DFT results

Within DFT-r2SCAN, the (0001) face of hexagonal UPt₃ (5.0 Å thin film) is found to have a density of states within about 0.2 eV of the Fermi energy of 1.191 states/eV per atom, a spin polarization P close to the Fermi level of 70.15 % and a largest atomic spin magnetic moment of 1.971 μB.
HfZr2Ga2 (P4/mbm) was studied in DFT (LDA), where its density of states within about 0.2 eV of the Fermi energy equals 1.121 states/eV per atom.
Within r2SCAN+D3(BJ), 1T-TiTe2 (P-3m1) is found to have a density of states within about 0.2 eV of the Fermi energy of 0.421 states/eV per atom and an average Fermi velocity of 4.035 10⁵ m/s.
Within DFT-HSE06, the (110) face of TiTaW₂ (F-43m) (11.2 Å thin film) is found to have a density of states within about 0.2 eV of the Fermi energy of 0.934 states/eV per atom.
La₃As₂S (P-3m1) was studied in DFT-HSE06, where its density of states within about 0.2 eV of the Fermi energy equals 0.270 states/eV per atom.
MgLaY (I4mm) was studied in HSEsol, where its density of states within about 0.2 eV of the Fermi energy equals 0.999 states/eV per atom and its average Fermi velocity equals 2.357 10⁵ m/s.
The (110) face of MoNi₂Cu (P4/mmm) (7.3 Å thin film) was studied in DFT-HSE06 (remark: doubtful), where its density of states within about 0.2 eV of the Fermi energy equals 0.441 states/eV per atom.
The (100) surface of PtAgCu2 (I4/mmm) (8.0 Å film) was studied in HSE03 (remark: doubtful), where its density of states within about 0.2 eV of the Fermi energy equals 0.279 states/eV per atom.
Within DFT-r2SCAN, V₂PtSi₂ (P4/mbm) is found to have a density of states within about 0.2 eV of the Fermi energy of 0.791 states/eV per atom.
Within r2SCAN+SOC, the (100) face of SrPd₂InSi (P4/nmm) (6.5 Å thin film) is found to have a density of states within about 0.2 eV of the Fermi energy of 0.480 states/eV per atom.
Within BEEF-vdW, the (110) face of Rh₃Cu₇ (C2/m) (7.0 Å thin film) is found to have a density of states within about 0.2 eV of the Fermi energy of 1.041 states/eV per atom.
Within DFT-HSE06, the (001) face of MgY₄Te₅ (I4/m) (9.1 Å thin film) is found to have a density of states within about 0.2 eV of the Fermi energy of 0.467 states/eV per atom.
Within DFT-PBEsol, the (110) face of Pd₅Ag₃ (Fmmm) (6.8 Å thin film) (remark: doubtful) is found to have a density of states within about 0.2 eV of the Fermi energy of 0.995 states/eV per atom.
A (10-10)-oriented slab of AuBi (thickness of about 12 Å, with substitution of the outermost Bi by Pb) was studied in HISS, where its density of states within about 0.2 eV of the Fermi energy equals 0.273 states/eV per atom.
Within HSE12, the (11-20) surface of Rh3Cu (P-6m2) (5.3 Å film) is found to have a density of states within about 0.2 eV of the Fermi energy of 0.550 states/eV per atom.
Within DFT-r2SCAN, the (100) surface of Ca2Ir2Ga (Immm) (6.0 Å film) (remark: doubtful) is found to have a density of states within about 0.2 eV of the Fermi energy of 0.650 states/eV per atom.